According to HSE, a Sn_Al center (site 3 of 4) in Al8Hf3Sc (P3m1, no. 156) (1/24 substitution) has an average DOS within approximately ±0.4 eV of the Fermi level of 0.298 states/eV per atom.